When GaN(0001) with OH on three of every four top Ga atoms and H2O on the fourth, with adsorbed BCl3 (coverage 0.95 per nm², reacted: split into BOHCl2 (with OH from the surface, unbound) and Cl (on Ga), 1 B-Cl bond opened) is calculated with RPBE-D3//r2SCAN+rVV10 (remark: not checked against measurements; the slab has an unscreened polarization field; the surface is metastable, as it has a lower form; other products may be lower), the reactive adsorption energy from the gas (negative if exothermic) is -1.67 eV. We ran LAK on r2SCAN geometries on a Ga atom (bonded to 4 O at 1.80 to 1.93 Å) in low-density a-InGaZnO4 model with ρ = 4.75 g·cm⁻³ (quenched sample no. 4, free of defects) (remark: such values missed their lab check; a learned potential made the glass) and found that its ⁷¹Ga quadrupole coupling constant (C_Q) is 18.4 MHz. We ran optB88-vdW//r2SCAN+rVV10 on the reaction APTES → SiC9H23NO3(H)* (in which the surface's O-H bond parts, with what it took from the surface in brackets; APTES = (3-aminopropyl)triethoxysilane) on amorphous SiO2 with 4.1×10¹⁴ OH/cm² (A = 1.45 nm² per cell) (remark: not checked against measurements; one patch of a glass that a learned potential made; the slab has a lower form) and found that its final-state energy with products adsorbed, relative to reactants at infinite separation is -2.27 eV. When the reaction [C5HF6O2]* + Ru(tmm)(CO)3 → [C5HF6O2]Ru(tmm)(CO)2* + CO (Ru(tmm)(CO)3 = tricarbonyl(trimethylenemethane)ruthenium) at a full inhibitor layer of hexafluoroacetylacetone (enol) (bound by Hhfac → C5HO2F6* + ½ H2; 2.8 per nm²) on bare TiN(100) surface (A = 1.78 nm² per cell) is calculated with rev-vdW-DF2//r2SCAN+rVV10 (remark: not checked against measurements; from a constrained structure, not a true saddle; its electronic state is in doubt), the ΔE‡ (from the adsorbed state) is 6.15 eV. When wurtzite Al0.75Sc0.25N with La on 8.33% of the cation sites (stress-free, one quasi-random Al32Sc12La4N48 cell, uniform polarization reversal through the layered hexagonal structure) is calculated with r2SCAN+rVV10 (remark: this method missed its lab check; real films switch at far lower fields), the intrinsic switching field from the maximum slope of the energy path, forward is 22.1 MV/cm and the homogeneous-switching coercive field from the path's steepest slope, backward is 22.0 MV/cm. We ran RPBE on rescaled r2SCAN geometries on a freestanding NW (wire axis ∥ [111], D = 0.47 nm) of molybdenum in Im-3m, cubic (3 atoms/cell) (remark: this method missed its lab check on elements' work functions; the relaxation wasn't fully converged) and found that its workfunction ϕ is 3.91 eV. When H2F3⁻-induced Ge–Ge cleavage of Ge(GeH3)(OH)2-GeH3 in water (cluster model for Ge) (explicit solvation by 3 further H2O, 1 mol dm⁻³ etchant, by an associative mechanism) is calculated with LC-ωPBE-D3(BJ)/SMD//B3LYP-D4 (remark: this method missed its lab check), the Gibbs free energy of the product complex relative to the separated reactants at 25 °C is 4.1 kJ/mol. When the reaction AlCl3(g) + H* → AlCl2* + HCl(g) (exchange with a surface group; the molecule's Cl atom bonds to the surface group's H atom, and the rest of the molecule stays on the surface) at a surface N adatom on H-covered AlN(0001)-2×2 with N adatoms (1.00 nm² cell) is calculated with ωB97M-V//r2SCAN+rVV10 (remark: not checked against measurements), the adsorption energy before reaction (negative if bound) is -2.06 eV and the E(separated products) − E(separated reactants) is 0.04 eV. We ran PBE0-D3(BJ)/SMD//B3LYP-D4 on the aqueous cleavage of the Si-O bond of Si(OSi(OH)3)(OH)2-OSi(OH)3 (a cluster model of SiO2) by HF with H3O⁺ (associative route in 1 M pre-associated etchant with 3 extra explicit solvent waters) (remark: this method missed its lab check) and found that its free energy of the pre-reaction complex with respect to the isolated reactants at 25 °C is 8.2 kJ/mol, its Gibbs free energy difference ΔG at 25 °C of transition state 1 (Si-F formation accompanied by H transfer) with respect to the sum of the isolated reactants is 54.0 kJ/mol, its ΔG for forming the first intermediate, an adduct, from the separate reactants at 25 °C is 25.4 kJ/mol, its G(INT2, adduct) − G(separated reactants) at 25 °C is 45.0 kJ/mol, its relative free energy ΔG of the adduct INT3 at 25 °C with the separated reactants as reference is 39.8 kJ/mol and its Gibbs free energy of the fourth transition state (Si-O bond cleavage) relative to the separated reactants at 25 °C is 41.7 kJ/mol. When wurtzite GaN with Si on 6.25% of the cation sites and compensating vacancies on 2.08% of the cation sites (stress-free, one quasi-random Ga44Si3N48 cell, uniform polarization reversal through the layered hexagonal structure) is calculated with r2SCAN+rVV10 (remark: this method missed its lab check; real films switch at far lower fields), the intrinsic switching field from the maximum slope of the energy path, forward is 40.4 MV/cm and the homogeneous-switching coercive field from the path's steepest slope, backward is 40.4 MV/cm. When the reaction Ti(C6H6)2* → Ti(cyclo[CCHCHCHCHCH])(C6H6)* + H* on Si-terminated C54-TiSi2(111) precovered with 15.4 Si per nm² (in-plane cell area 1.82 nm²) is calculated with RPBE//rev-vdW-DF2 (remark: the surface itself rearranges; the layer rearranges into a lower form than its reference; the barrier may be too high, as the path starts above the reactants' lowest state; the layer is metastable; the barrier may be too low, as DFT didn't follow the whole path), the reverse reaction barrier with respect to separately adsorbed products is 2.00 eV. When interstitial O2 in amorphous In-Zn-O (In:Zn = 1:2) (at a site beside a void where it rests at charge 0 as a triplet O2 molecule, with O bonded to In at 2.52 Å, In at 2.55 Å, and O bonded to Zn at 2.49 Å, Fermi level at the conduction band minimum, against O2 gas) is calculated with HISS (remark: a learned potential made the glass; not checked against measurements, and a related check on crystals missed; without dispersion; one site in one model), the charged-state formation energy (q = 0) is 1.64 eV and the charged-state formation energy (q = -1) is 0.35 eV. When Ta on Hf's site in HfO2 in Pca21 (net spin 2 μB at charge -1 and 1 μB at charge -2) is calculated with HSE06 (remark: one charge is never the lowest (negative U)), the double acceptor level (-/2-) above Ev is 5.41 eV and the double acceptor level (-/2-) below Ec is 0.68 eV. We ran r2SCAN on HSE06 geometries on a silicon self-interstitial in β-silicon nitride (charge -1, spin 1/2, about Cs symmetry, nucleus: Si with 4 N at 1.83 to 1.84 Å and 1 Si at 2.28 Å, 2.28 Å from the atom with the most spin) (remark: the isotropic part lacks core polarization) and found that its ²⁹Si isotropic hf coupling (Axx + Ayy + Azz)/3 is 17.8 MHz and its A_dip(²⁹Si) (A∥ = A_iso + 2A_dip) is 0.82 MHz. When SiMe3(NMe2) adsorbed on bare Si0.5Ge0.5(100), with buckled dimers (p(2×2)) (undissociated, 0.82 molecules/nm²) is calculated with rev-vdW-DF2//r2SCAN+rVV10 (remark: the same calculation in r2SCAN+rVV10 missed its lab check; one random arrangement of the alloy), the adsorption energy, defined as E(adsorbate/surface) − E(surface) − E(free adsorbate) is -1.39 eV. We ran HSE06 on a beryllium-on-silicon substitution in 3C-silicon carbide in F-43m, cubic (energetically preferred configuration in each charge state) (remark: not checked against measurements) and found that its shift of the defect formation energy on -1.5% hydrostatic volume change, q = -2, Fermi level pinned at the valence band maximum is -10 meV, its shift of the defect formation energy on +1.5% hydrostatic volume change, q = -2, Fermi level pinned at the valence band maximum is 4 meV, its ΔEf at -2% biaxial strain in the (001) plane, lowest-energy defect orientation, q = -2, EF = E_VBM is -208 meV, its ΔEf at +2% biaxial strain in the (001) plane, lowest-energy defect orientation, q = -2, EF = E_VBM is -309 meV, its change in defect formation energy at -1% strain under uniaxial stress along [110] for charge state -2, most favorable orientation, Fermi level at the VBM is -145 meV and its change in defect formation energy at +1% strain under uniaxial stress along [110] for charge state -2, most favorable orientation, Fermi level at the VBM is -80 meV. When the Σ5 (310)[001] symmetric tilt grain boundary in fcc Cu (pulled along its normal at 0 K with the lateral lattice held, 40-site bicrystal 3.6 Å across at its narrowest with boundaries 12 Å apart, 450 eV cutoff) is calculated with r²SCAN, the mean lateral stress (at the highest normal stress, tension positive) is 12.2 GPa and the shear stress on the boundary plane (at the highest normal stress) is 0.0 GPa. When the aqueous cleavage of the Si-O bond of Si(OCH3)2(CH=CH2)-OCH3 by acid hydrolysis with H3O⁺ (explicit solvation by 3 further H2O, 1 mol dm⁻³ etchant, by an associative mechanism) is calculated with ωB97M-V/SMD//B3LYP-D4 (remark: this method missed its lab check; probably too high, as the hydronium must stay beside the bond), the free energy of the pre-reaction complex with respect to the isolated reactants at 25 °C is 23.0 kJ/mol, the Gibbs free energy difference ΔG at 25 °C of transition state 1 (Si-O formation accompanied by H transfer) with respect to the sum of the isolated reactants is 76.9 kJ/mol, the ΔG(separated reactants → intermediate adduct) at 25 °C is 64.6 kJ/mol, the free energy of the second transition state (Si–O bond breaking and hydrogen transfer) with respect to the isolated reactants at 25 °C is 66.5 kJ/mol and the Gibbs free energy of the product complex relative to the separated reactants at 25 °C is 20.8 kJ/mol. When dissociative electron attachment to gas-phase CI4 yielding CI3⁻ + I is calculated with B2GP-PLYP-D3(BJ)//ωB97X-D3(BJ) (remark: not checked against measurements), the thermodynamic energy threshold E_thr at 0 K is -0.71 eV. We ran scalar-relativistic r2SCAN on the He + Ag system (two neutral atoms in free space) (lowest electronic state found, classical scattering, repulsive part of the potential, vs. center-of-mass energy) (remark: not checked against measurements) and found that its MTCS at 100 eV is 1.57 Å², its MTCS at 300 eV is 0.804 Å², its MTCS at 1000 eV is 0.341 Å² and its MTCS at 3000 eV is 0.124 Å². We ran r2SCAN+rVV10//rev-vdW-DF2 on the reaction Ru(EtCp)2* + H* → Ru(EtCp)* + EtCpH* on Ru(0001) precovered with 5.0 H per nm² (1.59 nm² cell, EtCpH: 1-ethylcyclopentadiene) (remark: the same calculation in rev-vdW-DF2 missed its lab check on clean surfaces' barriers; the search may have missed a lower arrangement of the layer; the clean surface's value is doubtful; only an estimate, as no saddle converged; the clean surface's cell may differ in width; it binds differently on the clean surface) and found that its transition-state energy relative to that on the clean surface, both referenced to the gas phase is 0.58 eV. We ran HSE06 on a titanium interstitial defect in α-aluminium fluoride in R-3c, rhombohedral and found that its shortest Ti–F separation, defect charge +3 is 1.96 angstrom, its shortest Ti–F separation, defect charge +2 is 2.09 angstrom, its shortest Ti–F separation, defect charge +1 is 2.17 angstrom, its shortest Ti–F separation, defect charge 0 is 2.15 angstrom, its shortest Ti–F separation, defect charge -1 is 2.07 angstrom and its shortest Ti–F separation, defect charge -2 is 2.07 angstrom. When Dy-doped tetragonal (P42/nmc) ZrO2 with Dy on 6.25% of cation sites and compensating vacancies on 1.56% of O sites (fully relaxed Zr30Dy2O63 supercell, one special quasi-random structure) is calculated with r2SCAN+rVV10, the mean Bader charge on Dy atoms is 2.22 e, the mean Bader charge on Zr atoms is 2.69 e and the mean Bader charge on O atoms is -1.35 e. We ran LDA on an anatase cell of 16 TiO2 units with beryllium replacing 1 of the titanium atoms and 2 H in the interstices (energetically preferred among sampled configurations, mechanically free, P1 structure, axes a ≤ b of the anatase parent cell) (remark: the same calculation in PBEsol on the r2SCAN+rVV10 structure missed its lab check) and found that its electronic dielectric constant along a is 6.55, its clamped-ion permittivity along the b axis is 6.61 and its high-frequency relative permittivity parallel to the c axis is 5.90. When the fcc Rh(111)/Ta-terminated NaCl-type TaN(111) (3 atomic layers)/fcc Rh(111) stack (written from the bottom layer up, lattice-matched with 4:3:4 surface cells, strains up to 0.1%, close-packed rows misoriented by 30° at the lower interface and 30° at the upper, upper lead a twin of the lower) is calculated with r²SCAN (remark: this method missed its lab check; an idealized interface; it has moments that may be an artifact), the Wad between the TaN and the upper Rh is 6.00 J m⁻². When interstitial H near the interface of amorphous Al2O3 on β-Ga2O3(-201) (0.0 Å into the β-Ga2O3 from interface 2, bonded to 1 O at charge +1, bonded to 1 Ga at charge -1) is calculated with HSE06 (remark: one site in one model; its depth differs with its charge), the integrated spin density in charge state -1 is 0.00 Bohr magnetons, the nearest-neighbor distance of the H atom, to Ga, charge state -1 is 1.576 angstrom and the Q(H) from IAO analysis, charge state -1 is -0.18 e. When Me-amd* + SiI3* formation from SiI3N(C(CH3)(NCH3))(CH3)* on (111)-oriented, Ni/Si-terminated NiSi (Me-amd: N,N'-dimethylacetamidinate) is calculated with harmonic transition-state theory on r2SCAN+rVV10//rev-vdW-DF2 (remark: the same calculation in rev-vdW-DF2 missed its lab check on barriers; a lower, chelated state may have been missed; a lower path, on which other bonds change too, may exist; only an estimate, as no saddle converged), the decadic logarithm of the forward rate coefficient in s⁻¹ at 200 °C is 3.1, the decadic logarithm of the forward rate coefficient in s⁻¹ at 300 °C is 4.8 and the decadic logarithm of the forward rate coefficient in s⁻¹ at 400 °C is 6.0. When the reaction Si2HCl5(g) → SiCl3(g) + SiHCl2(g) (parent molecule: pentachlorodisilane) is calculated with r2SCAN-D4//ωB97X-D3(BJ) (remark: not checked against measurements), the bond dissociation energy at 0 K is 2.98 eV. We ran transition-state theory on rev-vdW-DF2//r2SCAN+rVV10 on the reaction SiHCl3(g) → SiHCl2* + Cl* (dissociative adsorption) at the two atoms of one dimer (bare Si and bare Si) on otherwise H-passivated Si(001)-2×1 surface (A = 2.36 nm² per surface cell) (remark: r2SCAN+rVV10 missed its lab check on barriers) and found that its common logarithm of the rate constant in s⁻¹ for the adsorbed reactant to cross the barrier at 800 °C is 10.9 and its common logarithm of the rate constant in s⁻¹ for the adsorbed reactant to cross the barrier at 1000 °C is 11.0. We ran LAK on GaPdSc in Pnma, orthorhombic (crystal structure from r2SCAN, cell edges b, a, c in order of increasing length) and found that its average carrier speed at the Fermi level is 5.89 ×10⁵ m/s. When the AlH(CH3)2Br* → Al(CH3)2Br* + H* step on the Al-terminated γ-TiAl(110) slab is calculated with harmonic transition-state theory on rev-vdW-DF2 (remark: this method missed its lab check on barriers; a bond is so stretched that an adsorbate may be little more than its pieces; the saddle has no imaginary mode on a rigid slab), the decadic logarithm of the forward rate coefficient in s⁻¹ at 200 °C is 12.1, the decadic logarithm of the forward rate coefficient in s⁻¹ at 300 °C is 12.2 and the decadic logarithm of the forward rate coefficient in s⁻¹ at 400 °C is 12.2. We ran RPBE//rev-vdW-DF2 on CH3CH(CH)NC(CH3)NCH(CH)CH3(ads) → CH3CH(C)NC(CH3)NCH(CH)CH3(ads) + H(ads) on the Co(0001) surface and found that its activation barrier relative to the adsorbed reactant is 0.51 eV.